Simulation summary

compound; system; theory; result
clean Mo(110) surface after addition of 4.8 Cl/nm²; recoil ejection of MoCl2 from the surface, MoCl2 incl. shared ligands, outward surface-normal recoil of 9.885 eV (one trajectory), 10 Mo-Mo and 4 Cl-Mo surface bonds, Mo 1.82 Å below the top atom, 0.84 nm² cell, 0 K; r²SCAN molecular dynamics; maximum atomic displacement in the slab as the MoCl2 clears the surface 0.20 Å
clean Al(100) surface after addition of 3.1 Cl/nm²; recoil ejection of AlCl from the surface, kick along the outward normal to the group fragment of 1 Al and 1 Cl as a whole, which has 1 Al-Al and 2 Al-Cl bonds to the surface and whose Al lies 1.87 Å below the highest atom, 1.27 nm² cell at 0 K, one trajectory after a recoil of 5.009 eV; r²SCAN molecular dynamics; largest displacement in the slab (as the fragment of 1 Al and 1 Cl comes clear) 1.77 Å
Cu(100), with half a layer of Cl in fourfold hollows (c(2×2)); recoil ejection of CuCl from the surface, 6.222 eV outward recoil normal to the surface applied to all of CuCl including shared ligands, one trajectory, 8 Cu-Cu, 1 Cu-Cl, 3 Cl-Cu bonds to the surface, Cu 1.66 Å below the highest atom, A = 1.01 nm², T = 0 K; r²SCAN molecular dynamics; maximum atomic displacement in the slab as the CuCl clears the surface 3.40 Å
H-passivated Si(111) (one H per top-layer Si); recoil ejection of SiH from the surface, whole-group kick to SiH, θ = 50° from the outward normal, φ random over open azimuths, E_recoil = 10.3 eV, 3 Si-Si bonds to the surface, Si 1.50 Å below the top atom, A = 1.15 nm², T = 0 K, one run; r²SCAN molecular dynamics; maximum atomic displacement in the slab as the SiH clears the surface 0.57 Å
initially bare monoclinic HfO2(-111), then modified (added HBr: 6.9 per nm²); recoil ejection of HBr from the surface, kick along the outward normal to the group HBr as a whole, which has no covalent bonds to the surface and whose Br is outermost, 1.31 nm² cell at 0 K, one trajectory after a recoil of 0.3131 eV; r²SCAN molecular dynamics; maximum atomic displacement in the slab as the HBr clears the surface 0.72 Å